| Crystal | Case | Theory | Remark | Result |
|---|---|---|---|---|
| Bi_Ni substitutional defect in amorphous Ni60Nb40 | site-averaged | RPBE on r2SCAN geometries | not checked against measurements; a learned potential made the glass; only 1 site gave a value; sites were chosen for an easy hop of the host's atom | binding energy to a neighbouring Ni vacancy (positive if they attract) 0.47 eV; barrier to hop into a neighbouring Ni vacancy 0.06 eV |
| Zn_Ni substitutional defect in amorphous Ni55W45 | site-averaged | RPBE on r2SCAN geometries | not checked against measurements; a learned potential made the glass; only 1 site gave a value; sites were chosen for an easy hop of the host's atom | binding energy to a neighbouring Ni vacancy (positive if they attract) -0.27 eV |
| Ge_Ni substitutional defect in amorphous Ni50Zr50 | site-averaged | PBEsol on r2SCAN geometries | not checked against measurements; a learned potential made the glass; only 2 sites gave a value; sites were chosen for an easy hop of the host's atom | binding energy to a neighbouring Ni vacancy (positive if they attract) 0.15 eV; barrier to hop into a neighbouring Ni vacancy 0.65 eV |
| Sb on Ni's site in amorphous Ni50Zr50 | mean over sites | PBEsol on r2SCAN geometries | not checked against measurements; a learned potential made the glass; only 1 site gave a value; sites were chosen for an easy hop of the host's atom | binding energy to a neighbouring Ni vacancy (positive if they attract) -0.12 eV; barrier to hop into a neighbouring Ni vacancy 0.68 eV |
| Na_Ni substitutional defect in amorphous Ni50Ta50 | site-averaged | RPBE on r2SCAN geometries | not checked against measurements; a learned potential made the glass; only 1 site gave a value; sites were chosen for an easy hop of the host's atom | binding energy to a neighbouring Ni vacancy (positive if they attract) 0.02 eV |